Computed values

| crystal | space group | system | method | remark | result |
|---|---|---|---|---|---|
| Hf3S4Se2 | P-3m1 | neutral Hf vacancy (next to 6 S), 36-atom cell, from the pure elements | PBE+D3(BJ) | - | defect formation enthalpy ΔH_f 8.94 eV |
| MoSSe | P-3m1 | ultrathin sheet, 5 layers | optB88-vdW | doubtful | EA 4.91 eV |